Within DFT (r2SCAN), a (101)-oriented surface of iridium monosilicide (Pnma) (MnP-type structure (b < a < c), 16.6 Å slab relaxed in a 1×1 cell, cleaved between atomic planes 0.98 Å apart, Si-terminated on both sides, Ir atom 2.01 Å below the outermost atom) is found to have an outward displacement from the ideal bulk position of -0.01 angstrom, a magnitude of the lateral shift from the unrelaxed bulk position of 0.01 angstrom, a QTAIM atomic charge of -1.39 e and a minimum Ir-Si distance of 2.406 angstrom.